VWCr2 (No. 123), neutral vanadium-site vacancy, periodic cell with 32 atoms by HSE06 -> density of states within about 0.4 eV of the Fermi energy 0.536 states/eV per atom
RuRhCo (No. 156), neutral ruthenium-on-cobalt antisite, periodic cell with 27 atoms by PBEsol -> density of states within about 0.4 eV of the Fermi energy 1.257 states/eV per atom, near-EF spin polarization -6.56 %, largest single-site spin moment (m_max) 1.387 μB
Pd6InSb (No. 123), neutral antimony-site vacancy, periodic cell with 32 atoms by rev-vdW-DF2 -> density of states within about 0.4 eV of the Fermi energy 0.720 states/eV per atom
MnPd5S (P4/mmm) by optPBE-vdW -> density of states within about 0.4 eV of the Fermi energy 0.463 states/eV per atom, near-EF spin polarization 13.13 %, largest single-site spin moment (m_max) 4.059 μB
diplatinum silicide (Pt2Si) (No. 189), chromium on the silicon site (site 1 of 2), 11.1% Cr doping by PBEsol -> density of states within about 0.4 eV of the Fermi energy 0.378 states/eV per atom, near-EF spin polarization 39.61 %, total magnetic moment per cell 2.239 μB, largest single-site spin moment (m_max) 2.262 μB
Nb5Si4 (No. 193), arsenic on the silicon site (8-fold site), sublattice concentration 1/16 by HSE06 -> density of states within about 0.4 eV of the Fermi energy 0.435 states/eV per atom
Hf4C2AsS (P-6m2), Bi substituting for As, 1 in 4 by HISS -> density of states within about 0.4 eV of the Fermi energy 0.234 states/eV per atom
WIrCo2 (No. 40), manganese on the cobalt site (next to 6 Co, 2 Ir and 4 W), sublattice concentration 1/16 by r²SCAN -> density of states within about 0.4 eV of the Fermi energy 0.569 states/eV per atom, near-EF spin polarization 0.42 %, largest single-site spin moment (m_max) 3.203 μB
YAsO (No. 8), fluorine on the oxygen site, sublattice concentration 1/10 by HSE06 (remark: doubtful) -> density of states within about 0.4 eV of the Fermi energy 0.110 states/eV per atom
TaW7 (No. 166), neutral boron at an interstitial site, periodic cell with 32 atoms by r²SCAN -> density of states within about 0.4 eV of the Fermi energy 0.388 states/eV per atom
HfTi5V2N4 (No. 6) by HSE06 -> density of states within about 0.4 eV of the Fermi energy 0.370 states/eV per atom
Ta3Mo2 (No. 139) by r2SCAN+SOC -> density of states within about 0.4 eV of the Fermi energy 0.864 states/eV per atom